We ran rev-vdW-DF2 on Ta in place of one Ir atom 4.4 Å below the Al/Ir-terminated IrAl(110) surface and found that its perpendicular height of tantalum measured from the outermost atoms of the clean surface is -4.26 Å, its distance of Ta from the ideal lattice position is 0.17 Å, its Ta–Al NN distance is 2.72 Å, its Ta–Ir NN distance is 2.81 Å, its q_Bader(Ta) is 0.48 e and its largest shift in a host atom's position is 0.23 Å.